DFT results

crystal & case & functional & remark & formation energy relative to the unstrained crystal at -1.5% hydrostatic volume strain, charge +1, Fermi energy at the valence band edge [meV] & formation energy relative to the unstrained crystal at +1.5% hydrostatic volume strain, charge +1, Fermi energy at the valence band edge [meV] & change in defect formation energy at -2% biaxial strain in the (001) plane, most favorable orientation, charge state +1, Fermi level at the VBM [meV] & change in defect formation energy at +2% biaxial strain in the (001) plane, most favorable orientation, charge state +1, Fermi level at the VBM [meV] & strain-induced shift in formation energy for the lowest-energy defect orientation, uniaxial stress along [110], -1% strain, q = +1, E_F = E_VBM [meV] & strain-induced shift in formation energy for the lowest-energy defect orientation, uniaxial stress along [110], +1% strain, q = +1, E_F = E_VBM [meV] \\
\hline
3C-carborundum & Ru substituting for Si, most stable geometry for each charge state & DFT-HSE06 & not checked against measurements & 96 & -91 & 200 & -42 & 100 & -11 \\